Relaxed structures from a DFT study of atomic H adsorbed on Mo(321) precovered with 16.2 B per nm²

They can include metastable forms and reference structures, such as a clean host or a free molecule. Learned potentials proposed many of the starting structures, and made any amorphous part.

A slab (B18HMo66), relaxed in rev-vdW-DF2 with the first 30 atoms held:
85
Lattice="9.9571 0 0 -1.9914 11.1768 0 0 0 25" pbc="T T F"
Mo 0 0 6
Mo 7.966 1.863 6
Mo 5.974 3.726 6
Mo 3.983 5.588 6
Mo 1.991 7.451 6
Mo 0 9.314 6
Mo 2.987 0.532 6.841
Mo 0.996 2.395 6.841
Mo 8.961 4.258 6.841
Mo 6.97 6.121 6.841
Mo 4.978 7.983 6.841
Mo 2.987 9.846 6.841
Mo 5.974 1.065 7.683
Mo 3.983 2.927 7.683
Mo 1.991 4.79 7.683
Mo 0 6.653 7.683
Mo 7.966 8.516 7.683
Mo 5.974 10.379 7.683
Mo 8.961 1.597 8.525
Mo 6.97 3.46 8.525
Mo 4.978 5.322 8.525
Mo 2.987 7.185 8.525
Mo 0.996 9.048 8.525
Mo -0.996 10.911 8.525
Mo 3.983 0.266 9.366
Mo 1.991 2.129 9.366
Mo 0 3.992 9.366
Mo 7.966 5.854 9.366
Mo 5.974 7.717 9.366
Mo 3.983 9.58 9.366
Mo 6.957 0.806 10.194
Mo 4.984 2.655 10.192
Mo 2.982 4.504 10.173
Mo 1 6.377 10.183
Mo -0.975 8.251 10.201
Mo 6.991 10.136 10.213
Mo 4.028 6.926 10.997
Mo 0.003 1.332 11.068
Mo 7.95 3.169 11.066
Mo 6.009 5.051 11.051
Mo 2.027 8.776 11.076
Mo 0.02 10.62 11.104
Mo 2.982 1.827 11.852
Mo 8.966 5.542 11.904
Mo 7.057 7.491 11.86
Mo 5.011 9.351 11.886
Mo 2.99 11.155 11.947
Mo 0.999 3.651 11.993
Mo 2.034 6.028 12.618
Mo 3.971 4.244 12.678
Mo 0.091 7.86 12.745
Mo 7.963 0.45 12.759
Mo 5.916 2.373 12.77
Mo 8.088 9.768 12.784
Mo 5.05 6.791 13.412
Mo 0.775 1.158 13.627
Mo 8.62 3.015 13.607
Mo 6.776 4.949 13.641
Mo 2.971 8.408 13.63
Mo 0.938 10.396 13.754
Mo 3.64 1.738 14.337
Mo -0.042 5.269 14.283
Mo 7.895 7.252 14.346
Mo 5.83 9.157 14.386
Mo 3.691 11.024 14.432
B 0.593 3.173 14.653
B 3.335 6.342 14.701
B 8.862 1.233 14.845
B 7.22 1.571 14.808
B 5.075 3.572 14.793
Mo 2.496 4.247 14.841
B 4.571 5.181 14.782
B 1.667 6.788 14.823
B -0.467 8.853 14.845
B 7.363 10.824 14.801
B 6.77 3.18 14.886
B 1.178 8.482 14.862
H 3.986 9.197 15.063
B -0.905 10.523 15.127
B 7.752 0.025 15.175
B 5.617 1.996 15.163
B 0.057 7.257 15.166
B 7.888 9.285 15.237
B 2.131 0.598 15.39
B 1.809 2.235 15.383

A slab (B18HMo66), relaxed in rev-vdW-DF2 with the first 30 atoms held:
85
Lattice="9.9571 0 0 -1.9914 11.1768 0 0 0 25" pbc="T T F"
Mo 0 0 6
Mo 7.966 1.863 6
Mo 5.974 3.726 6
Mo 3.983 5.588 6
Mo 1.991 7.451 6
Mo 0 9.314 6
Mo 2.987 0.532 6.841
Mo 0.996 2.395 6.841
Mo 8.961 4.258 6.841
Mo 6.97 6.121 6.841
Mo 4.978 7.983 6.841
Mo 2.987 9.846 6.841
Mo 5.974 1.065 7.683
Mo 3.983 2.927 7.683
Mo 1.991 4.79 7.683
Mo 0 6.653 7.683
Mo 7.966 8.516 7.683
Mo 5.974 10.379 7.683
Mo 8.961 1.597 8.525
Mo 6.97 3.46 8.525
Mo 4.978 5.322 8.525
Mo 2.987 7.185 8.525
Mo 0.996 9.048 8.525
Mo -0.996 10.911 8.525
Mo 3.983 0.266 9.366
Mo 1.991 2.129 9.366
Mo 0 3.992 9.366
Mo 7.966 5.854 9.366
Mo 5.974 7.717 9.366
Mo 3.983 9.58 9.366
Mo 6.957 0.809 10.188
Mo 4.984 2.659 10.185
Mo 2.981 4.507 10.177
Mo 1.002 6.373 10.189
Mo -0.977 8.251 10.205
Mo 6.992 10.132 10.216
Mo 4.03 6.926 10.999
Mo 0.001 1.332 11.067
Mo 7.951 3.174 11.061
Mo 6.006 5.046 11.051
Mo 2.023 8.777 11.079
Mo 0.014 10.621 11.106
Mo 2.981 1.83 11.845
Mo -0.987 5.542 11.912
Mo 7.061 7.484 11.872
Mo 5.003 9.35 11.869
Mo 2.978 11.156 11.919
Mo 1.001 3.659 12.019
Mo 2.034 6.038 12.627
Mo 7.955 0.456 12.736
Mo 3.982 4.247 12.681
Mo 0.073 7.86 12.747
Mo 5.912 2.364 12.772
Mo 8.072 9.773 12.787
Mo 5.038 6.808 13.423
Mo 0.771 1.147 13.624
Mo 8.608 2.99 13.596
Mo 2.986 8.418 13.6
Mo 6.762 4.939 13.668
Mo 0.952 10.402 13.766
Mo 3.628 1.751 14.328
Mo -0.065 5.279 14.325
Mo 5.861 9.148 14.329
Mo 7.912 7.267 14.405
Mo 3.7 10.989 14.364
B 0.593 3.177 14.609
B 3.356 6.375 14.749
B 8.848 1.215 14.838
B 7.204 1.545 14.809
B 5.068 3.564 14.797
Mo 2.468 4.296 14.842
B 4.569 5.18 14.782
B 1.687 6.793 14.837
B -0.447 8.869 14.844
B 7.364 10.819 14.814
B 6.752 3.146 14.87
B 1.213 8.498 14.868
H 7.995 5.487 15.074
B 5.598 1.977 15.155
B 0.087 7.287 15.163
B -0.894 10.533 15.153
B 5.747 11.17 15.175
B 7.905 9.292 15.261
B 2.128 0.616 15.395
B 1.806 2.258 15.357

A slab (B18HMo66), relaxed in rev-vdW-DF2 with the first 30 atoms held:
85
Lattice="9.9571 0 0 -1.9914 11.1768 0 0 0 25" pbc="T T F"
Mo 0 0 6
Mo 7.966 1.863 6
Mo 5.974 3.726 6
Mo 3.983 5.588 6
Mo 1.991 7.451 6
Mo 0 9.314 6
Mo 2.987 0.532 6.841
Mo 0.996 2.395 6.841
Mo 8.961 4.258 6.841
Mo 6.97 6.121 6.841
Mo 4.978 7.983 6.841
Mo 2.987 9.846 6.841
Mo 5.974 1.065 7.683
Mo 3.983 2.927 7.683
Mo 1.991 4.79 7.683
Mo 0 6.653 7.683
Mo 7.966 8.516 7.683
Mo 5.974 10.379 7.683
Mo 8.961 1.597 8.525
Mo 6.97 3.46 8.525
Mo 4.978 5.322 8.525
Mo 2.987 7.185 8.525
Mo 0.996 9.048 8.525
Mo -0.996 10.911 8.525
Mo 3.983 0.266 9.366
Mo 1.991 2.129 9.366
Mo 0 3.992 9.366
Mo 7.966 5.854 9.366
Mo 5.974 7.717 9.366
Mo 3.983 9.58 9.366
Mo 6.958 0.811 10.191
Mo 4.984 2.661 10.185
Mo 2.979 4.504 10.178
Mo 0.999 6.373 10.187
Mo -0.977 8.252 10.198
Mo 6.989 10.135 10.21
Mo 6.01 5.048 11.049
Mo 4.024 6.931 10.994
Mo -0.001 1.33 11.07
Mo 7.958 3.175 11.074
Mo 2.026 8.78 11.08
Mo 0.014 10.621 11.103
Mo 2.97 1.823 11.857
Mo -0.986 5.541 11.903
Mo 7.055 7.484 11.856
Mo 5.007 9.36 11.876
Mo 2.982 11.162 11.922
Mo 1.007 3.648 12.012
Mo 2.038 6.047 12.627
Mo 3.972 4.247 12.679
Mo 0.074 7.874 12.74
Mo 7.978 0.469 12.757
Mo 5.917 2.37 12.764
Mo 8.062 9.775 12.777
Mo 5.043 6.809 13.409
Mo 8.636 3.007 13.617
Mo 6.777 4.947 13.641
Mo 2.979 8.425 13.611
Mo 0.788 1.168 13.739
Mo 0.937 10.404 13.759
Mo 3.635 1.747 14.318
Mo -0.033 5.293 14.28
Mo 7.917 7.234 14.341
Mo 5.83 9.145 14.339
Mo 3.694 11.002 14.367
B 0.611 3.221 14.648
B 3.37 6.394 14.747
B 7.205 1.557 14.819
B 5.068 3.574 14.795
B 4.597 5.199 14.778
B 1.697 6.805 14.845
B 7.345 10.805 14.828
B 8.838 1.215 14.876
B 6.763 3.171 14.88
Mo 2.514 4.307 14.852
B 1.202 8.5 14.882
B -0.457 8.852 14.856
B -0.927 10.5 15.007
B 5.602 1.991 15.154
B 0.082 7.268 15.177
B 7.883 9.263 15.214
B 5.731 11.175 15.188
B 1.829 2.292 15.335
B 2.13 0.591 15.563
H 1.969 0.332 16.741

A slab (B18HMo66), relaxed in rev-vdW-DF2 with the first 30 atoms held:
85
Lattice="9.9571 0 0 -1.9914 11.1768 0 0 0 25" pbc="T T F"
Mo 0 0 6
Mo 7.966 1.863 6
Mo 5.974 3.726 6
Mo 3.983 5.588 6
Mo 1.991 7.451 6
Mo 0 9.314 6
Mo 2.987 0.532 6.841
Mo 0.996 2.395 6.841
Mo 8.961 4.258 6.841
Mo 6.97 6.121 6.841
Mo 4.978 7.983 6.841
Mo 2.987 9.846 6.841
Mo 5.974 1.065 7.683
Mo 3.983 2.927 7.683
Mo 1.991 4.79 7.683
Mo 0 6.653 7.683
Mo 7.966 8.516 7.683
Mo 5.974 10.379 7.683
Mo 8.961 1.597 8.525
Mo 6.97 3.46 8.525
Mo 4.978 5.322 8.525
Mo 2.987 7.185 8.525
Mo 0.996 9.048 8.525
Mo -0.996 10.911 8.525
Mo 3.983 0.266 9.366
Mo 1.991 2.129 9.366
Mo 0 3.992 9.366
Mo 7.966 5.854 9.366
Mo 5.974 7.717 9.366
Mo 3.983 9.58 9.366
Mo 6.964 0.813 10.204
Mo 4.986 2.659 10.187
Mo 2.985 4.507 10.175
Mo 0.999 6.372 10.187
Mo -0.977 8.251 10.206
Mo 6.993 10.128 10.205
Mo 4.029 6.926 10.997
Mo 0.004 1.331 11.074
Mo 7.957 3.188 11.064
Mo 6.01 5.053 11.051
Mo 2.023 8.776 11.082
Mo 0.009 10.617 11.112
Mo 2.975 1.827 11.854
Mo 8.965 5.535 11.908
Mo 7.056 7.487 11.864
Mo 5.003 9.355 11.871
Mo 2.957 11.158 11.913
Mo 1.008 3.663 12.002
Mo 2.034 6.045 12.623
Mo 7.933 0.466 12.707
Mo 3.972 4.246 12.68
Mo 0.061 7.863 12.748
Mo 5.914 2.374 12.76
Mo 8.05 9.789 12.801
Mo 5.047 6.81 13.424
Mo 0.764 1.143 13.628
Mo 8.641 2.939 13.595
Mo 6.787 4.928 13.649
Mo 2.976 8.413 13.608
Mo 0.941 10.384 13.776
Mo 3.652 1.729 14.333
Mo -0.047 5.266 14.28
Mo 5.852 9.168 14.335
Mo 3.738 11.001 14.332
Mo 7.902 7.251 14.358
B 0.621 3.179 14.579
B 3.362 6.365 14.74
B 7.241 1.547 14.794
B 5.096 3.563 14.808
Mo 2.501 4.273 14.839
B 4.596 5.179 14.777
B 1.685 6.778 14.839
B 7.366 10.848 14.841
B 6.793 3.154 14.888
B 1.194 8.476 14.875
B -0.46 8.848 14.869
B 5.632 1.977 15.145
B 7.747 0.007 15.183
B 0.07 7.25 15.168
B -0.91 10.53 15.156
B 1.819 2.247 15.344
B 7.892 9.291 15.256
B 2.132 0.608 15.389
B 8.905 1.287 15.364
H 9.259 1.678 16.444

A slab (B18HMo66), relaxed in rev-vdW-DF2 with the first 30 atoms held:
85
Lattice="9.9571 0 0 -1.9914 11.1768 0 0 0 25" pbc="T T F"
Mo 0 0 6
Mo 7.966 1.863 6
Mo 5.974 3.726 6
Mo 3.983 5.588 6
Mo 1.991 7.451 6
Mo 0 9.314 6
Mo 2.987 0.532 6.841
Mo 0.996 2.395 6.841
Mo 8.961 4.258 6.841
Mo 6.97 6.121 6.841
Mo 4.978 7.983 6.841
Mo 2.987 9.846 6.841
Mo 5.974 1.065 7.683
Mo 3.983 2.927 7.683
Mo 1.991 4.79 7.683
Mo 0 6.653 7.683
Mo 7.966 8.516 7.683
Mo 5.974 10.379 7.683
Mo 8.961 1.597 8.525
Mo 6.97 3.46 8.525
Mo 4.978 5.322 8.525
Mo 2.987 7.185 8.525
Mo 0.996 9.048 8.525
Mo -0.996 10.911 8.525
Mo 3.983 0.266 9.366
Mo 1.991 2.129 9.366
Mo 0 3.992 9.366
Mo 7.966 5.854 9.366
Mo 5.974 7.717 9.366
Mo 3.983 9.58 9.366
Mo 0.988 6.396 10.139
Mo 6.97 0.792 10.215
Mo 4.972 2.643 10.203
Mo 2.996 4.5 10.157
Mo -0.975 8.262 10.21
Mo 6.997 10.128 10.229
Mo 7.955 3.159 11.043
Mo 5.984 5.051 11.045
Mo 4.048 6.929 11.038
Mo 0.027 1.314 11.064
Mo 2.043 8.784 11.078
Mo 0.051 10.633 11.129
Mo 3.005 1.86 11.949
Mo 0.969 3.672 11.879
Mo 8.938 5.562 11.865
Mo 7.019 7.492 11.906
Mo 5.023 9.322 11.928
Mo 3.017 11.163 11.957
Mo 1.987 6.037 12.501
Mo 3.955 4.286 12.671
Mo 8.051 0.479 12.794
Mo 5.965 2.357 12.773
Mo 0.107 7.84 12.767
Mo 8.108 9.765 12.786
Mo 6.864 4.918 13.53
Mo 0.866 1.142 13.613
Mo 8.771 3.002 13.586
Mo 4.965 6.633 13.593
Mo 2.977 8.411 13.634
Mo 1.023 10.387 13.774
Mo -0.216 5.295 14.315
Mo 1.791 3.784 14.4
Mo 7.859 7.251 14.378
Mo 5.832 9.185 14.394
Mo 3.743 11.084 14.409
Mo 3.638 1.913 14.536
B 3.017 5.825 14.501
B 1.543 6.811 14.626
B 7.298 1.591 14.778
B 5.287 3.63 14.81
B -0.465 8.857 14.823
B 7.402 10.852 14.786
B 6.891 3.213 14.859
B 3.964 4.568 14.937
H 4.43 8.007 14.931
B 1.19 8.46 14.883
B -0.873 10.506 15.101
B 7.817 0.068 15.234
B 8.989 1.328 15.152
B 5.719 2.023 15.16
B 0.02 7.269 15.189
B 7.895 9.295 15.221
B 2.256 0.486 15.438
B 0.175 2.578 15.373
B 1.723 2.012 15.678
